| crystal | case | method | remark | net spin within the atom's Voronoi cell [electrons] |
|---|---|---|---|---|
| monoclinic hafnia | Nb_Hf-F_O complex, charge -1, spin 1/2, on the O site with 3 Hf at a mean 2.08 Å, about C1 symmetry, nucleus: Hf with 7 O at 2.04 to 2.29 Å, 3.31 Å from the atom with the most spin | PBEsol on HSE06 geometries | this charge is never the stable one | -0.002 |